1. Hg₄[B₃O₅(OH)]₂·H₂O [P1, no. 1]: r2SCAN meta-GGA volume 13.6 Å³ per atom
2. Hg(IO₃)₂ (mercury(II) iodate) [P3, no. 143]: PET-MAD, harmonic (on a structure that the potential relaxed and DFT didn't) lowest optical phonon at Γ (negative if imaginary) by a learned potential 35 cm⁻¹, highest phonon at Γ without the LO shift by a learned potential 766 cm⁻¹, lowest phonon among the waves that double the cell (negative if imaginary) by a learned potential 27 cm⁻¹, most imaginary phonon (negative, or 0 if there is none) by a learned potential 0 cm⁻¹, top of the phonon spectrum by a learned potential 775 cm⁻¹, mean phonon frequency by a learned potential 309 cm⁻¹
3. Y₅NiPb₃ [P6₃/mcm, no. 193]: r2SCAN meta-GGA density 7.68 g/cm³, energy above competing phases 20 meV/atom, cohesive energy 4.42 eV/atom, states at Fermi level 0.74 per eV per atom
4. TlNbO₄ [P2/c, no. 13]: r2SCAN meta-GGA volume 12.8 Å³ per atom
5. NbCO₄ [Cmm2, no. 35]: r2SCAN+D4 calculated least direct gap 3.13 eV
6. Y3Al [Pm-3m], wavelength: 633, thickness: 10: PBEsol, from the optical spectrum plasma energy of the free electrons 3.71 eV
7. Rh₂H₃ [P-4m2, no. 115]: isotropic Eliashberg theory in PBEsol superconducting temperature by isotropic Eliashberg theory 0.9 K
8. half-Heusler YNiBi [F-43m], compare: mixture: DFT (PBEsol) band gap in PBEsol 0.21 eV
9. Zr₆RuTe₂ [P-62m, no. 189]: DFT (PBEsol) resistivity at 300 K of a square wire 8 nm wide 30.6 μΩ cm
10. CdSb₂O₄ [C2/m, no. 12]: r2SCAN+rVV10 density-of-states mass of the electrons 1.98 mₑ, electron mass in the lightest direction 0.56 mₑ, electron mass in the heaviest direction 1.78 mₑ, electrons' distance to the next band at their edge 0.88 eV, density-of-states mass of the holes 1.83 mₑ, hole mass in the lightest direction 0.59 mₑ
11. AuCu3-type ScIn₃: r2SCAN+rVV10 density 7.26 g/cm³, energy above competing phases -23 meV/atom, cohesive energy 3.45 eV/atom, states at Fermi level 0.51 per eV per atom
12. Bi2O2S [Pnnm]: r2SCAN+rVV10 formation energy -1.11 eV per atom